Calculated properties

* monoclinic LaYNb2O8 [C2, No. 5], +3% biaxial strain in the (010) plane: PBEsol longest distance from O to its first shell of neighbours 1.934 Å, strain normal to the (010) plane -2.293 %
* CuGaO2 [Cmc21], at 5 GPa: PBEsol longest distance from O to its first shell of neighbours 2.066 Å, change in volume -3.478 %